Computed values

compound; space group; system; functional; result; observed
Ba₃P₄; Cc; Y-on-Ba substitution (site 2 of 2), site fraction 1/12; r2SCAN; "lattice constant a 6.054 Å; lattice constant b 18.20 Å; lattice constant c 8.075 Å; mean distance from the doped site to its 8 nearest neighbours 3.096 Å; change in volume per atom -2.968 %"; -
211 MAX phase AlCZr₂; -; -; PBEsol; "lattice constant a 3.289 Å; lattice constant c 14.52 Å; density 5.406 g/cm³; mean distance to the nearest neighbour 2.467 Å; shortest distance between two atoms 2.276 Å"; a = 3.32, c = 14.56 Å, density = 5.3 g/cm³ (theoretical density from lattice parameters)
AuCo₂Sn; P-6m2; -; PBEsol; "lattice constant a 3.994 Å; lattice constant c 4.679 Å"; -
CsH₄Rb₃; Pm-3m; K-on-Cs substitution, site fraction 1/4; PBEsol; "lattice constant a 5.976 Å; mean distance from the doped site to its 6 nearest neighbours 2.851 Å; change in volume per atom -2.550 %"; -
HfN₄Nb₂Ta; P3m1; -; PBEsol; "lattice constant a 2.987 Å; lattice constant c 11.01 Å"; -
Li₂NbO₆Ta; R3; -; PBE; "lattice constant a 5.187 Å; lattice constant c 13.96 Å; density 5.878 g/cm³; mean distance to the nearest neighbour 1.940 Å; mean distance from Li to its 6 nearest neighbours 2.178 Å"; -
Y2C; -; (11-20) film, about 7 Å thick; PBEsol; "lattice constant a 6.166 Å; lattice constant b 6.421 Å; mean distance to the nearest neighbour 2.279 Å; height between the outermost atoms 5.298 Å"; -
hafnium metal; Cmcm; (10-10) biaxial strain, ε_∥ = +0.75%; PBEsol; "lattice constant a 3.180 Å; lattice constant b 5.439 Å; lattice constant c 5.027 Å"; -
AgCl₂Na; P2/m; Se-on-Cl substitution (site 3 of 4), site fraction 1/12; PBE; "lattice constant a 7.043 Å; lattice constant b 3.922 Å; lattice constant c 9.914 Å; mean distance from the doped site to its 6 nearest neighbours 2.765 Å; change in volume per atom 1.196 %"; -
PdZn; R-3m; -; LDA; "lattice constant a 2.826 Å; lattice constant c 11.85 Å; density 10.44 g/cm³; mean distance to the nearest neighbour 2.562 Å; shortest distance between two atoms 2.562 Å"; -
AuAg; R-3m; Cd substituting for Au, 25% Cd; PBE; "lattice constant a 2.945 Å; lattice constant c 14.51 Å; mean distance from the doped site to its 12 nearest neighbours 2.950 Å"; -
AsBCa; C2/m; -; r2SCAN; "lattice constant a 8.368 Å; lattice constant b 3.610 Å; lattice constant c 9.052 Å; density 3.237 g/cm³; mean distance to the nearest neighbour 2.255 Å; β of the conventional cell 109.2 °"; -
cuprostibite (dicopper antimonide); -; Pb-on-Sb substitution, site fraction 1/8; PBEsol; "lattice constant a 3.964 Å; lattice constant c 6.080 Å; mean distance from the doped site to its 9 nearest neighbours 2.809 Å; change in volume per atom 0.779 %"; -
GeSiSn; Imm2; -; PBEsol; "lattice constant a 4.142 Å; lattice constant b 4.160 Å; lattice constant c 17.67 Å; density 4.786 g/cm³; mean distance to the nearest neighbour 2.516 Å; shortest distance between two atoms other than H 2.423 Å"; -
caesium nickel chloride; P6₃/mmc; -; r2SCAN; "lattice constant a 7.222 Å; lattice constant c 5.931 Å"; a = 7.18, c = 5.93 Å (smaller two-molecule cell, electron diffraction)
ZrSiSe; P4/nmm; -; PBEsol; "lattice constant a 3.603 Å; lattice constant c 8.285 Å; density 6.122 g/cm³; mean distance to the nearest neighbour 2.674 Å; shortest distance between two atoms 2.548 Å"; a = 3.623 Å (tetragonal), density = 5.98 g/cm³ (tetragonal, X-ray density)